RPBE on rescaled r²SCAN geometries predicts that an unsupported Ø 0.44 nm nanowire with [100] axial orientation, made of W (space group Im-3m, no. 229) (3 atoms per repeat) (remark: another spin state competes) has a max. site magnetic moment of 0.14 μ_B, a lowest site magnetic moment (largest moment taken as positive) of -0.02 μ_B and a summed site magnetic moments Σm_i per 3-atom cell of 0.26 μ_B.
r2SCAN meta-GGA gives cleavage through a sheet of interstitial H in the (10-10) plane of Si3N4 (space group P63/m) (β-Si3N4-type structure, 4.53 H per nm² or 1 per primitive cell of the plane, neutral cell, cut between atomic planes 1.24 Å apart, with Si outermost on both sides) a largest magnetic moment on any atom after rigid separation by 0.25 Å of 0.12 μ_B, a largest magnetic moment on any atom after rigid separation by 0.4 Å of 0.10 μ_B, a largest magnetic moment on any atom after rigid separation by 0.45 Å of 0.10 μ_B, a largest magnetic moment on any atom after rigid separation by 0.65 Å of 0.10 μ_B, a largest magnetic moment on any atom after rigid separation by 0.9 Å of 0.17 μ_B and a largest magnetic moment on any atom after rigid separation by 1.4 Å of 0.40 μ_B.
PBEsol on rescaled r²SCAN geometries predicts that an unsupported Ø 0.59 nm nanowire with [100] axial orientation, made of IrAl (space group Pm-3m, no. 221) (6 atoms per repeat, as Al3Ir3) (remark: functionals differ widely on its moments; its moments gain little, and may vanish with more k-points) has a max. site magnetic moment of 0.00 μ_B.
PBEsol on rescaled r²SCAN geometries gives an unsupported Ø 1.09 nm nanowire with [110] axial orientation, made of Ta (space group Im-3m, no. 229) (24 atoms per repeat) (remark: functionals differ widely on its moments) a max. site magnetic moment of 0.00 μ_B.
RPBE on rescaled r²SCAN geometries predicts that an unsupported (10-10) film with a thickness of 1.77 nm, made of WC (space group P-6m2, no. 187) (14 atomic layers, unlike faces with the top one C-terminated) (remark: functionals differ widely on its moments) has a max. site magnetic moment of 0.06 μ_B, a lowest site magnetic moment (largest moment taken as positive) of 0.00 μ_B and a summed site magnetic moments Σm_i per 14-atom cell of 0.07 μ_B.
r2SCAN meta-GGA predicts that mode I cleavage on (100) in RuAl (space group Pm-3m, no. 221) (cut between atomic planes 1.49 Å apart, with Ru outermost on one side and Al on the other) (remark: r2SCAN probably overstates the clean faces' magnetism) has a largest magnetic moment on any atom after rigid separation by 2.6 Å of 1.21 μ_B, a largest magnetic moment on any atom after rigid separation by 3.6 Å of 1.19 μ_B and a maximum local magnetic moment at large rigid separation of 1.15 μ_B.
PBEsol on rescaled r²SCAN geometries gives an unsupported (112) film with a thickness of 0.23 nm, made of Al3Ti (space group I4/mmm, no. 139) (D022 structure, 1 atomic layer) a max. site magnetic moment of 1.23 μ_B, a lowest site magnetic moment (largest moment taken as positive) of 0.02 μ_B and a summed site magnetic moments Σm_i per 4-atom cell of 1.29 μ_B.
PBEsol on rescaled r²SCAN geometries predicts that an unsupported (010) film with a thickness of 0.18 nm, made of Ni2Si (space group Pnma, no. 62) (1 atomic layer) has a max. site magnetic moment of 0.42 μ_B, a lowest site magnetic moment (largest moment taken as positive) of -0.01 μ_B and a summed site magnetic moments Σm_i per 6-atom cell of 0.86 μ_B.
PBEsol on rescaled r²SCAN geometries predicts that an unsupported Ø 1.06 nm nanowire with [111] axial orientation, made of Rh (space group Fm-3m, no. 225) (42 atoms per repeat) (remark: functionals differ widely on its moments) has a max. site magnetic moment of 0.36 μ_B, a lowest site magnetic moment (largest moment taken as positive) of -0.31 μ_B and a summed site magnetic moments Σm_i per 42-atom cell of 0.96 μ_B.
r2SCAN meta-GGA gives an unsupported (0001) film with a thickness of 0.72 nm, made of TaN (space group P-6m2, no. 187) (5 atomic layers, both faces Ta-terminated) (remark: magnetic here, unlike the bulk, perhaps spuriously; functionals differ widely on its moments; another spin state competes) a max. site magnetic moment of 0.21 μ_B, a lowest site magnetic moment (largest moment taken as positive) of 0.00 μ_B and a summed site magnetic moments Σm_i per 5-atom cell of 0.42 μ_B.
RPBE on rescaled r²SCAN geometries predicts that an unsupported Ø 1.15 nm nanowire with [110] axial orientation, made of NiAl (space group Pm-3m, no. 221) (36 atoms per repeat, as Al18Ni18) (remark: functionals differ widely on its moments; its moments gain little, and may vanish with more k-points) has a max. site magnetic moment of 0.00 μ_B.
PBEsol on rescaled r²SCAN geometries gives an unsupported Ø 0.43 nm nanowire with [110] axial orientation, made of ZrN (space group Fm-3m, no. 225) (4 atoms per repeat, as Zr2N2) a max. site magnetic moment of 0.33 μ_B, a lowest site magnetic moment (largest moment taken as positive) of -0.02 μ_B and a summed site magnetic moments Σm_i per 4-atom cell of 0.62 μ_B.
r2SCAN meta-GGA gives a free-standing 1.15 nm thick (111) film of Nb (space group Im-3m) (12 atomic layers) (remark: magnetic here, unlike the bulk, perhaps spuriously; functionals differ widely on its moments) a max. site magnetic moment of 0.53 μ_B, a lowest site magnetic moment (largest moment taken as positive) of -0.53 μ_B and a summed site magnetic moments Σm_i per 12-atom cell of 0.00 μ_B.
RPBE on rescaled r²SCAN geometries predicts that an unsupported (100) film with a thickness of 0.66 nm, made of CoSi (space group P213, no. 198) (12 atomic layers, both faces Co/Si-terminated and cut 0.87 Å above the next Co/Si layer, with 5.2 F atoms/nm² adsorbed in an ordered layer on the top face) (remark: functionals differ widely on its moments) has a max. site magnetic moment of 0.31 μ_B, a lowest site magnetic moment (largest moment taken as positive) of -0.12 μ_B and a summed site magnetic moments Σm_i per 13-atom cell of 1.02 μ_B.
PBEsol on rescaled r²SCAN geometries gives an unsupported Ø 0.47 nm nanowire with [001] axial orientation, made of NiSi (space group Pnma, no. 62) (8 atoms per repeat, as Ni4Si4) a max. site magnetic moment of 0.45 μ_B, a lowest site magnetic moment (largest moment taken as positive) of 0.00 μ_B and a summed site magnetic moments Σm_i per 8-atom cell of 1.73 μ_B.
r2SCAN meta-GGA gives an unsupported Ø 0.94 nm nanowire with [10-10] axial orientation, made of Ru (space group P63/mmc, no. 194) (24 atoms per repeat) (remark: magnetic here, unlike the bulk, perhaps spuriously; functionals differ widely on its moments) a max. site magnetic moment of 0.77 μ_B, a lowest site magnetic moment (largest moment taken as positive) of -0.14 μ_B and a summed site magnetic moments Σm_i per 24-atom cell of 4.68 μ_B.
DFT (PBEsol) gives cleavage along a (110) plane doped with Ni at Fe sites in Fe (space group Im-3m, no. 229) (4.55 Ni per nm² or 1 per 4 primitive cells of the plane, neutral cell, cut between atomic planes 1.97 Å apart) a largest magnetic moment on any atom after rigid separation by 0.25 Å of 2.56 μ_B, a largest magnetic moment on any atom after rigid separation by 0.45 Å of 2.63 μ_B, a largest magnetic moment on any atom after rigid separation by 0.56 Å of 2.66 μ_B, a largest magnetic moment on any atom after rigid separation by 0.65 Å of 2.67 μ_B, a largest magnetic moment on any atom after rigid separation by 0.9 Å of 2.70 μ_B and a largest magnetic moment on any atom after rigid separation by 1.4 Å of 2.72 μ_B.
r2SCAN meta-GGA gives mode I cleavage on (111) in ZnS (space group F-43m, no. 216) (cut between atomic planes 2.34 Å apart, with Zn outermost on one side and S on the other) (remark: may depend on the slab's thickness) a maximum local magnetic moment at large rigid separation of 0.08 μ_B.
r2SCAN meta-GGA predicts that an unsupported Ø 0.95 nm nanowire with [10-10] axial orientation, made of Os (space group P63/mmc, no. 194) (24 atoms per repeat) (remark: magnetic here, unlike the bulk, perhaps spuriously; functionals differ widely on its moments) has a max. site magnetic moment of 0.49 μ_B, a lowest site magnetic moment (largest moment taken as positive) of -0.01 μ_B and a summed site magnetic moments Σm_i per 24-atom cell of 2.58 μ_B.
DFT (PBEsol) predicts that an unsupported Ø 0.59 nm nanowire with [100] axial orientation, made of Co (space group Fm-3m, no. 225) (9 atoms per repeat) (remark: a lower magnetic state may have been missed) has a max. site magnetic moment of 1.90 μ_B, a lowest site magnetic moment (largest moment taken as positive) of 1.51 μ_B and a summed site magnetic moments Σm_i per 9-atom cell of 16.23 μ_B.
RPBE on rescaled r²SCAN geometries predicts that a free-standing 1.17 nm thick (001) film of TaAs (space group I41md) (8 atomic layers, unlike faces with the top one Ta-terminated) (remark: a lower magnetic state may have been missed) has a max. site magnetic moment of 0.73 μ_B, a lowest site magnetic moment (largest moment taken as positive) of -0.02 μ_B and a summed site magnetic moments Σm_i per 8-atom cell of 0.78 μ_B.
r2SCAN meta-GGA predicts that (10-10) cleavage through a layer of interstitial H in AlN (space group P63mc, no. 186) (wurtzite structure, 6.47 H per nm² or 1 per primitive cell of the plane, neutral cell, cut between atomic planes 1.79 Å apart, with Al and N outermost on both sides) has a maximum local magnetic moment at large rigid separation of 0.31 μ_B.
r2SCAN meta-GGA gives an unsupported (110) film with a thickness of 1.8 nm, made of TiN (space group Fm-3m, no. 225) (12 atomic layers) (remark: magnetic here, unlike the bulk, perhaps spuriously; functionals differ widely on its moments) a max. site magnetic moment of 0.08 μ_B, a lowest site magnetic moment (largest moment taken as positive) of -0.08 μ_B and a summed site magnetic moments Σm_i per 24-atom cell of 0.00 μ_B.
RPBE on rescaled r²SCAN geometries gives an unsupported (001) film with a thickness of 0.21 nm, made of TiSi2 (space group Fddd, no. 70) (with a the shortest axis and c the longest, 1 atomic layer) a max. site magnetic moment of 1.31 μ_B, a lowest site magnetic moment (largest moment taken as positive) of 0.01 μ_B and a summed site magnetic moments Σm_i per 3-atom cell of 1.33 μ_B.
r2SCAN meta-GGA predicts that an unsupported Ø 0.55 nm nanowire with [110] axial orientation, made of Mo2N (space group I41/amd, no. 141) (12 atoms per repeat, as Mo8N4) (remark: partly reconstructed from the ideal cut; magnetic here, unlike the bulk, perhaps spuriously; functionals differ widely on its moments; its moments gain little, and may vanish with more k-points) has a max. site magnetic moment of 0.24 μ_B, a lowest site magnetic moment (largest moment taken as positive) of -0.23 μ_B and a summed site magnetic moments Σm_i per 12-atom cell of 0.04 μ_B.
r2SCAN meta-GGA predicts that an unsupported Ø 0.42 nm nanowire with [111] axial orientation, made of Mo3Al (space group Pm-3n, no. 223) (8 atoms per repeat, as Al2Mo6) (remark: partly reconstructed from the ideal cut; magnetic here, unlike the bulk, perhaps spuriously; functionals differ widely on its moments; its moments gain little, and may vanish with more k-points) has a max. site magnetic moment of 0.39 μ_B, a lowest site magnetic moment (largest moment taken as positive) of -0.27 μ_B and a summed site magnetic moments Σm_i per 8-atom cell of 0.01 μ_B.
r2SCAN meta-GGA gives mode I cleavage on (10-10) in SiC (space group P63mc, no. 186) (4H polytype, cut between atomic planes 0.89 Å apart, with Si and C outermost on both sides) a largest magnetic moment on any atom after rigid separation by 1.4 Å of 0.19 μ_B, a largest magnetic moment on any atom after rigid separation by 1.9 Å of 0.32 μ_B, a largest magnetic moment on any atom after rigid separation by 2.6 Å of 0.43 μ_B, a largest magnetic moment on any atom after rigid separation by 3.6 Å of 0.44 μ_B and a maximum local magnetic moment at large rigid separation of 0.44 μ_B.
RPBE on rescaled r²SCAN geometries gives an unsupported (112) film with a thickness of 1.09 nm, made of NbP (space group I41md, no. 109) (10 atomic layers, unlike faces with the top one Nb-terminated) (remark: functionals differ widely on its moments) a max. site magnetic moment of 0.00 μ_B.
PBEsol on rescaled r²SCAN geometries gives an unsupported Ø 0.43 nm nanowire with [110] axial orientation, made of NbAs (space group I41md, no. 109) (4 atoms per repeat, as Nb2As2) a max. site magnetic moment of 1.05 μ_B, a lowest site magnetic moment (largest moment taken as positive) of -0.70 μ_B and a summed site magnetic moments Σm_i per 4-atom cell of 0.36 μ_B.
r2SCAN meta-GGA predicts that mode I cleavage on (001) in TiAl (space group P4/mmm, no. 123) (L10 structure, cut between atomic planes 2.03 Å apart, with Ti outermost on one side and Al on the other) (remark: r2SCAN probably overstates the clean faces' magnetism) has a largest magnetic moment on any atom after rigid separation by 2.6 Å of 0.79 μ_B, a largest magnetic moment on any atom after rigid separation by 3.6 Å of 0.87 μ_B and a maximum local magnetic moment at large rigid separation of 0.87 μ_B.
r2SCAN meta-GGA gives an unsupported (110) film with a thickness of 0.68 nm, made of WSi2 (space group I4/mmm, no. 139) (3 atomic layers, with 5.6 Cl atoms/nm² adsorbed in an ordered layer on the top face) (remark: magnetic here, unlike the bulk, perhaps spuriously) a max. site magnetic moment of 0.35 μ_B, a lowest site magnetic moment (largest moment taken as positive) of 0.00 μ_B and a summed site magnetic moments Σm_i per 10-atom cell of 0.58 μ_B.
RPBE on rescaled r²SCAN geometries predicts that an unsupported Ø 0.83 nm nanowire with [2-1-10] axial orientation, made of MoP (space group P-6m2, no. 187) (12 atoms per repeat, as Mo6P6) (remark: functionals differ widely on its moments) has a max. site magnetic moment of 0.55 μ_B, a lowest site magnetic moment (largest moment taken as positive) of -0.03 μ_B and a summed site magnetic moments Σm_i per 12-atom cell of 0.54 μ_B.